| Crystal | Symmetry | System | Functional | Enthalpy of formation [eV atom⁻¹] |
|---|---|---|---|---|
| HfTi₃ | P6/mmm | nonmagnetic calculation | r²SCAN+rVV10 | 0.00 |
| Sb3O2S3 | I4/mmm | - | r²SCAN+rVV10 | -0.68 |
| GdIn₅Pt₂Sn₂ | I4/mmm | - | r²SCAN | -0.53 |
| BeN₄Si₂Zn | Pc | - | HSE06 | -1.06 |
| Er3Cu3Sb4 | I-43d | - | r²SCAN | -0.80 |
| F₁₁Hf₂Nd | Ibam | - | r²SCAN | -4.18 |
| IORb₄ | Cmcm | - | r²SCAN+rVV10 | -1.14 |
| AcAs | Fm3̄m | - | HSE06 | -1.72 |